MnHfSe$_{3}$ [Ama2] by r2SCAN+rVV10 → Hf quadrupolar coupling magnitude 376 MHz, max. NQR freq. (Hf) 80.3 MHz
MnPtSbO$_{6}$ [C2/c] by r2SCAN+U → Sb quadrupolar coupling magnitude 101 MHz, max. NQR freq. (Sb) 29.0 MHz
Ba2Ag4Bi3Sb [P-4m2] by r2SCAN+rVV10 → Sb quadrupolar coupling magnitude 365 MHz, max. NQR freq. (Sb) 110 MHz
Sr2Au4In2Ga [I4/mmm] by r2SCAN → Ga quadrupolar coupling magnitude 34.0 MHz, max. NQR freq. (Ga) 17.0 MHz
HfZrBi$_{4}$ [I422] by r2SCAN+rVV10 → Zr quadrupolar coupling magnitude 20.3 MHz, max. NQR freq. (Zr) 6.10 MHz, electric field gradient V$_{zz}$ at Bi -45.8 ×10²¹ V/m², Bi quadrupolar asymmetry parameter η$_{Q}$ 0.70, Bi quadrupolar coupling magnitude 467 MHz, max. NQR freq. (Bi) 74.7 MHz
CaIr$_{4}$In$_{2}$Sn$_{4}$ [I-42m] by r2SCAN → In quadrupolar coupling magnitude 457 MHz, max. NQR freq. (In) 73.6 MHz, electric field gradient V$_{zz}$ at Sn -31.5 ×10²¹ V/m², Sn quadrupolar asymmetry parameter η$_{Q}$ 0.01
RbAgZrTe$_{2}$S [P2$_{1}$/m] by r2SCAN+rVV10 → S quadrupolar coupling magnitude 3.29 MHz, max. NQR freq. (S) 1.65 MHz
Cr$_{4}$ZnGaN$_{2}$ [P-6m2] by r2SCAN → Ga quadrupolar coupling magnitude 50.2 MHz, max. NQR freq. (Ga) 25.2 MHz, electric field gradient V$_{zz}$ at N 0.52 ×10²¹ V/m², N quadrupolar asymmetry parameter η$_{Q}$ 0.06, N quadrupolar coupling magnitude 0.258 MHz, max. NQR freq. (N) 0.198 MHz
Hf$_{6}$NS [R-3] by r2SCAN → N quadrupolar coupling magnitude 0.110 MHz, max. NQR freq. (N) 0.082 MHz, electric field gradient V$_{zz}$ at S -0.66 ×10²¹ V/m², S quadrupolar asymmetry parameter η$_{Q}$ 0.00, S quadrupolar coupling magnitude 1.10 MHz, max. NQR freq. (S) 0.552 MHz
LuVF$_{7}$ [P2$_{1}$/m] by r2SCAN+U → V quadrupolar coupling magnitude 7.84 MHz, max. NQR freq. (V) 1.68 MHz
Sc$_{2}$MgIr$_{4}$Al [P4/mmm] by r2SCAN → Al quadrupolar coupling magnitude 0.167 MHz, max. NQR freq. (Al) 0.050 MHz
Sc3Co2In [P4/mmm] by r2SCAN → In quadrupolar coupling magnitude 144 MHz, max. NQR freq. (In) 24.0 MHz
Rb2CuCl7 [I4/mmm] by r2SCAN+rVV10 → Cu quadrupolar coupling magnitude 60.5 MHz, max. NQR freq. (Cu) 30.2 MHz
Na$_{3}$Co(AsO$_{4}$)(BO$_{3}$) [P2$_{1}$/m] by r2SCAN+U → B quadrupolar coupling magnitude 2.50 MHz, max. NQR freq. (B) 1.28 MHz, electric field gradient V$_{zz}$ at As -1.47 ×10²¹ V/m², As quadrupolar asymmetry parameter η$_{Q}$ 0.45, As quadrupolar coupling magnitude 11.0 MHz, max. NQR freq. (As) 5.70 MHz
BaLaAs$_{2}$S$_{6}$ [P2$_{1}$/c] by r2SCAN+rVV10 → La quadrupolar coupling magnitude 44.1 MHz, max. NQR freq. (La) 8.91 MHz
Ca$_{2}$Pd$_{2}$Si [C2/c] by r2SCAN → Pd quadrupolar coupling magnitude 214 MHz, max. NQR freq. (Pd) 59.2 MHz, electric field gradient V$_{zz}$ at Si -1.84 ×10²¹ V/m², Si quadrupolar asymmetry parameter η$_{Q}$ 0.03
Cs$_{2}$SnAs$_{2}$S$_{6}$ [P-3m1] by r2SCAN+rVV10 → S quadrupolar coupling magnitude 26.4 MHz, max. NQR freq. (S) 15.1 MHz
La2RuIn8 [P4/mmm] by r2SCAN → Ru quadrupolar coupling magnitude 15.9 MHz, max. NQR freq. (Ru) 4.77 MHz
K$_{2}$TiTeS$_{2}$ [Cmcm] by r2SCAN+rVV10 → Ti quadrupolar coupling magnitude 22.8 MHz, max. NQR freq. (Ti) 4.81 MHz, electric field gradient V$_{zz}$ at Te 4.06 ×10²¹ V/m², Te quadrupolar asymmetry parameter η$_{Q}$ 0.18, electric field gradient V$_{zz}$ at S 1.41 ×10²¹ V/m², S quadrupolar asymmetry parameter η$_{Q}$ 0.59
ZrAu6Ga [C2/m] by r2SCAN → Ga quadrupolar coupling magnitude 23.2 MHz, max. NQR freq. (Ga) 12.4 MHz
Li3Sc3ZrS8 [R-3m] by r2SCAN → Sc quadrupolar coupling magnitude 0.335 MHz, max. NQR freq. (Sc) 0.068 MHz, electric field gradient V$_{zz}$ at Zr 0.27 ×10²¹ V/m², Zr quadrupolar asymmetry parameter η$_{Q}$ 0.00, Zr quadrupolar coupling magnitude 1.15 MHz, max. NQR freq. (Zr) 0.344 MHz
CaCrF$_{5}$ [P2$_{1}$2$_{1}$2$_{1}$] by r2SCAN+U → Cr quadrupolar coupling magnitude 17.8 MHz, max. NQR freq. (Cr) 8.95 MHz
CaLa2Ga6 [P6/mmm] by r2SCAN → La quadrupolar coupling magnitude 13.2 MHz, max. NQR freq. (La) 2.83 MHz, electric field gradient V$_{zz}$ at Ga -1.77 ×10²¹ V/m², Ga quadrupolar asymmetry parameter η$_{Q}$ 0.35, Ga quadrupolar coupling magnitude 7.31 MHz, max. NQR freq. (Ga) 3.73 MHz
Mg2Ag4ZnGa2 [C2/m] by r2SCAN → Zn quadrupolar coupling magnitude 12.0 MHz, max. NQR freq. (Zn) 3.60 MHz, electric field gradient V$_{zz}$ at Ga -5.60 ×10²¹ V/m², Ga quadrupolar asymmetry parameter η$_{Q}$ 0.28, Ga quadrupolar coupling magnitude 23.2 MHz, max. NQR freq. (Ga) 11.7 MHz
Ca$_{2}$Pd$_{3}$Ga$_{4}$Al [P-4m2] by r2SCAN → Al quadrupolar coupling magnitude 2.30 MHz, max. NQR freq. (Al) 0.690 MHz
BaLaAuSeS$_{2}$ [Cmcm] by r2SCAN+rVV10 → La quadrupolar coupling magnitude 19.5 MHz, max. NQR freq. (La) 4.03 MHz, electric field gradient V$_{zz}$ at Se -16.1 ×10²¹ V/m², Se quadrupolar asymmetry parameter η$_{Q}$ 0.56, electric field gradient V$_{zz}$ at S 9.87 ×10²¹ V/m², S quadrupolar asymmetry parameter η$_{Q}$ 0.03
Y$_{2}$CoNiZn [Imm2] by r2SCAN → Zn quadrupolar coupling magnitude 20.9 MHz, max. NQR freq. (Zn) 5.78 MHz
ScMgIrPd [P4mm] by r2SCAN → Mg quadrupolar coupling magnitude 0.977 MHz, max. NQR freq. (Mg) 0.293 MHz, electric field gradient V$_{zz}$ at Pd -4.62 ×10²¹ V/m², Pd quadrupolar asymmetry parameter η$_{Q}$ 0.00, Pd quadrupolar coupling magnitude 73.8 MHz, max. NQR freq. (Pd) 22.1 MHz
Sc5Mg2Pd2Ga [P4/mbm] by r2SCAN → Pd quadrupolar coupling magnitude 141 MHz, max. NQR freq. (Pd) 42.3 MHz, electric field gradient V$_{zz}$ at Ga 3.94 ×10²¹ V/m², Ga quadrupolar asymmetry parameter η$_{Q}$ 0.00, Ga quadrupolar coupling magnitude 16.3 MHz, max. NQR freq. (Ga) 8.14 MHz
ScCoPt$_{2}$ [P4/mmm] by r2SCAN → Co quadrupolar coupling magnitude 22.1 MHz, max. NQR freq. (Co) 4.73 MHz
CsK$_{2}$At$_{3}$ [P-3m1] by r2SCAN+rVV10 → K quadrupolar coupling magnitude 0.317 MHz, max. NQR freq. (K) 0.159 MHz
AuSb2As [R-3m] by r2SCAN → As quadrupolar coupling magnitude 4.61 MHz, max. NQR freq. (As) 2.30 MHz